Simulation summary

Compound; Case; Functional; Remark; Result
amorphous HfO₂ film surface with an areal OH density of 6.7/nm²; reaction MoOCl4 → MoOCl3* + Cl*, 1.19 nm² cell, gas at 10 Pa; transition-state theory on rev-vdW-DF2//r²SCAN+rVV10; "this method missed its lab check on sticking probabilities; a lower path may exist; a proton moves first, over the path's highest saddle; one patch of a glass that a learned potential made; other bonds change too"; "common logarithm of the rate coefficient for the reverse process (per second) at 250 °C 5.6; log10 γ (γ = reaction probability per collision) at 250 °C -3.0"
bare Cu(111); "reaction CoCp(CO)2 → Co(C5H5)(CO)* + CO* (CoCp(CO)2 = dicarbonyl(cyclopentadienyl)cobalt) at a full inhibitor layer of butanethiol (bound by BuSH → C4H9S* + ½ H2; 6.1 per nm²), less one molecule per cell,, 1.48 nm² cell, gas at 10 Pa"; transition-state theory on r²SCAN+rVV10; "not checked against measurements; the top may be a constrained point on the way into the layer; with estimated vibrations"; "log10 A (s⁻¹), reaction from the adsorbed state, 250 °C 12.6; log10 of the surface reaction rate constant relative to the adsorbed state, k in s⁻¹, T = 250 °C -0.6"
NH-functionalized TiN(111) with all sites of the next N plane taken by NH; reaction Ru(dmbd)(CO)3 → Ru(dmbd)(CO)2* + CO (Ru(dmbd)(CO)3 = tricarbonyl(2,3-dimethylbutadiene)ruthenium), 0.93 nm² cell; rev-vdW-DF2//r²SCAN+rVV10; "not checked against measurements; a product has no bond to the surface, and might desorb"; "reaction energy before product desorption, relative to the separated reactants 0.88 eV; ΔE, separated reactants → separated products 1.07 eV; by-product desorption energy 0.20 eV"
bare ruthenium(101̄0); "reaction [C5H14NSi]* + Hf(NMe2)4 → NMe2* + [C5H14NSi]Hf(NMe2)3* (Hf(NMe2)4 = tetrakis(dimethylamido)hafnium) at a full inhibitor layer of (dimethylamino)trimethylsilane (bound by SiMe3(NMe2) → SiC5H14N* + ½ H2; 2.2 per nm²), 0.92 nm² cell"; rev-vdW-DF2//r²SCAN+rVV10; "not checked against measurements; a structure isn't fully relaxed; from a constrained structure, not a true saddle; its electronic state is in doubt; r2SCAN+rVV10's magnetism here may be an artefact"; transition-state energy relative to the separated reactants 2.68 eV
amorphous SiO₂ film surface with an areal OH density of 4.1/nm²; "reaction [C4H9O3P]H* + Ru(EtCp)(dmpd) → [C4H9O3P]Ru(EtCp)* + Hdmpd (Ru(EtCp)(dmpd) = (2,4-dimethylpentadienyl)(ethylcyclopentadienyl)ruthenium) at a full inhibitor layer of butylphosphonic acid (bound by BuPO3H2 + OH* → PC4H10O3* + H2O; 3.4 per nm²), 1.45 nm² cell, gas at 10 Pa"; transition-state theory on HSE06-D3(BJ)//r²SCAN+rVV10; "not checked against measurements; a higher saddle may lie on the way; an unconfirmed saddle; one patch of a glass that a learned potential made; the separated products may be too high; the slab has a lower form; with estimated vibrations"; "log10(net TOF / s⁻¹) at 150 °C, without competing reactions -12.4; log10(net TOF / s⁻¹) at 250 °C, without competing reactions -10.2; log10(net TOF / s⁻¹) at 350 °C, without competing reactions -8.7"
amorphous Ta2O5 with 4.7 OH per nm², carrying the product of MoCl5 → MoCl4* + Cl* (with one of the surface's O pulled off it and onto the Mo in the product's settled form); H2 adsorbed, 1.27 nm² cell; r²SCAN+rVV10; "one patch of a glass that a learned potential made; the precursor's own reaction is doubtful; the slab has a lower form"; μ_cell(after adsorption) − μ_cell(before adsorption), positive for the positive end outward 0.03 e Å
bare tungsten(110); "reaction [C2H3O2]* + WF6 → F* + [C2H3O2]WF5* at a full inhibitor layer of acetic acid (bound by AcOH → C2H3O2* + ½ H2; 7.4 per nm²), 1.48 nm² cell"; rev-vdW-DF2//r²SCAN+rVV10; "not checked against measurements; a higher saddle may lie on the way; its electronic state is in doubt; the adsorbed precursor is ionized, so this holds only at about one per cell"; transition-state energy relative to the adsorbed state 3.48 eV
amorphous MoO₃ with 4.1 OH/nm² (model of the native oxide on Mo); "reaction O-H* + Ru(EtCp)2 → O-Ru(EtCp)* + EtCpH (Ru(EtCp)2 = bis(ethylcyclopentadienyl)ruthenium) at a full inhibitor layer of bis(dimethylamino)dimethylsilane (bound by SiMe2(NMe2)2 + H* → SiC4H12N* + C2H7N; 2.0 per nm²), less one molecule per cell,, 1.46 nm² cell, gas at 10 Pa"; transition-state theory on r²SCAN+rVV10; "not checked against measurements; from a constrained structure, not a true saddle; one patch of a glass that a learned potential made; the adsorbed precursor is ionized, so this holds only at about one per cell; with estimated vibrations"; "log10 A (s⁻¹), reaction from the adsorbed state, 250 °C 13.2; log10 of the surface reaction rate constant relative to the adsorbed state, k in s⁻¹, T = 250 °C -5.1"